F-atom loss on electron ionization of gaseous MoF4(NH2) (products: MoF3(NH2)⁺ + F + 2 e⁻) by PBE0-D3(BJ)//ωB97X-D3(BJ) (remark: not checked against measurements) -> thermochemical threshold Eth(0 K) 12.63 eV
gas-phase dissociative ionization e⁻ + RhCp(PF3) → RhCp + PF3⁺ + 2 e⁻ by r2SCAN-D4//ωB97X-D3(BJ) (remark: not checked against measurements; a ground state's spin is unsure) -> thermochemical threshold Eth(0 K) 13.19 eV
fragmentation of an isolated SiH(OH)3 molecule into SiH(OH)2⁻ and OH upon electron attachment by CCSD(T)//ωB97X-D3(BJ) (remark: not checked against measurements) -> thermochemical threshold Eth(0 K) 4.70 eV
the gas-phase dissociative electron attachment e⁻ + MoCl3(NEtMe) → MoCl3⁻ + NEtMe by B2GP-PLYP-D3(BJ)//ωB97X-D3(BJ) (remark: not checked against measurements) -> thermochemical threshold Eth(0 K) 0.73 eV
gas-phase ion-pair dissociation e⁻ + MoO2ClBr → MoO2Br⁺ + Cl⁻ + e⁻ by CCSD(T)//ωB97X-D3(BJ) (remark: not checked against measurements; some of this molecule's thresholds have a large triples correction) -> thermochemical threshold Eth(0 K) 9.82 eV
the gas-phase dissociative ionization e⁻ + SiHCl → SiH⁺ + Cl + 2 e⁻ by r2SCAN-D4//ωB97X-D3(BJ) (remark: not checked against measurements) -> thermochemical threshold Eth(0 K) 12.61 eV
gas-phase dissociative electron attachment e⁻ + InMeCl → InMe⁻ + Cl by ωB97M-V//ωB97X-D3(BJ) (remark: not checked against measurements) -> thermochemical threshold Eth(0 K) 2.67 eV
gas-phase dissociative electron attachment e⁻ + GaCl3(PMe3) → GaCl2(PMe3) + Cl⁻ by B2GP-PLYP-D3(BJ)//ωB97X-D3(BJ) (remark: not checked against measurements) -> thermochemical threshold Eth(0 K) 1.00 eV
the gas-phase dissociative ionization e⁻ + Sn(allyl)Me3 → Sn(allyl)Me2⁺ + CH3 + 2 e⁻ by B2GP-PLYP-D3(BJ)//ωB97X-D3(BJ) (remark: not checked against measurements) -> thermochemical threshold Eth(0 K) 8.95 eV
electron-induced loss of a singly charged chlorine cation from gas-phase NiOCl leaving neutral NiO and 2 free electrons by ωB97M-V//ωB97X-D3(BJ) (remark: not checked against measurements) -> thermochemical threshold Eth(0 K) 16.58 eV
process e⁻ + Si(SiCl3) → Si⁻ + SiCl3 (DEA, gas phase) by CCSD(T)//ωB97X-D3(BJ) (remark: not checked against measurements) -> thermochemical threshold Eth(0 K) 1.28 eV
breakup of a free Ir(SiH3) molecule into atomic iridium and SiH3⁻ on electron capture by PBE0-D3(BJ)//ωB97X-D3(BJ) (remark: not checked against measurements) -> thermochemical threshold Eth(0 K) 1.71 eV